Computed values

Q: What does DFT-HSE06 give for a defect pair of a substitutional Al impurity at the Si site and a substitutional F impurity at the O site in sinoite (Si$_2$N$_2$O) (charge -1, spin 1/2, about C1 symmetry, nucleus: N with 3 Si at 1.72 to 1.75 Å, 1.75 Å from the atom with the most spin) (remark: this charge is never the stable one)?
A: The nitrogen-14 hyperfine interaction tensor eigenvalue closest to zero is 7.37 MHz, the nitrogen-14 hyperfine interaction tensor eigenvalue with the middle absolute value is 7.50 MHz, the ¹⁴N hyperfine A-tensor eigenvalue with the largest absolute value is 10.7 MHz and the core polarisation term of the ¹⁴N isotropic HFCC is -0.76 MHz.

Q: What does DFT-HSE06 give for a defect pair of a substitutional Ge impurity at the Si site and antisite Si on the N sublattice in β-Si$_3$N$_4$ in #176 (charge +2, spin 1/2, on the N site with 3 Si at a mean 1.74 Å, about Cs symmetry, nucleus: N with 3 Si at 1.72 to 1.74 Å, 3.99 Å from the atom with the most spin, mean of 2 alike)?
A: The nitrogen-14 hyperfine interaction tensor eigenvalue closest to zero is 1.06 MHz, the nitrogen-14 hyperfine interaction tensor eigenvalue with the middle absolute value is 1.16 MHz, the ¹⁴N hyperfine A-tensor eigenvalue with the largest absolute value is 2.90 MHz and the core polarisation term of the ¹⁴N isotropic HFCC is -0.49 MHz.

Q: What does DFT-HSE06 give for a defect pair of a substitutional C impurity at the N site and a substitutional Si impurity at the Al site in 2H-AlN (charge +1, spin 1/2, about Cs symmetry, nucleus: N with 4 Al at 1.88 to 1.91 Å, 3.02 Å from the atom with the most spin, mean of 2 alike)?
A: The nitrogen-14 hyperfine interaction tensor eigenvalue closest to zero is 2.01 MHz, the nitrogen-14 hyperfine interaction tensor eigenvalue with the middle absolute value is 2.05 MHz, the ¹⁴N hyperfine A-tensor eigenvalue with the largest absolute value is 10.3 MHz and the core polarisation term of the ¹⁴N isotropic HFCC is -2.63 MHz.

Q: What does DFT-HSE06 give for Be on B's site next to Si on B's site in h-BN in P63/mmc (at the measured lattice, charge -1, spin 1/2, about C1 symmetry, nucleus: N with 2 B at 1.42 to 1.43 Å and 1 Si at 1.70 Å, 1.7 Å from the atom with the most spin) (remark: this charge is never the stable one)?
A: The nitrogen-14 hyperfine interaction tensor eigenvalue closest to zero is 17.7 MHz, the nitrogen-14 hyperfine interaction tensor eigenvalue with the middle absolute value is 18.0 MHz, the ¹⁴N hyperfine A-tensor eigenvalue with the largest absolute value is 25.8 MHz and the core polarisation term of the ¹⁴N isotropic HFCC is -2.09 MHz.